- freestanding (101)-oriented rutile GeO2 (P42/mnm) film 4 cation layers thick, clean surface: r²SCAN+rVV10 (remark: this method missed its lab check) change from the bulk in the spacing between cation layers 1 and 2 (counted from the surface, mean of both faces) -0.4 %, change from the bulk in the spacing between cation layers 2 and 3 (counted from the surface, mean of both faces) 0.8 %
- c-ZrO2 (110) slab in vacuum (Fm-3m, 8 cation layers), clean surface: r²SCAN+rVV10 (remark: this method missed its lab check; the film left that phase as it relaxed, and what it became depends on the search) change from the bulk in the spacing between cation layers 1 and 2 (counted from the surface, mean of both faces) -29.2 %, change from the bulk in the spacing between cation layers 2 and 3 (counted from the surface, mean of both faces) 29.0 %, change from the bulk in the spacing between cation layers 3 and 4 (counted from the surface, mean of both faces) -15.4 %, change from the bulk in the spacing between cation layers 4 and 5 (counted from the surface, mean of both faces) 16.1 %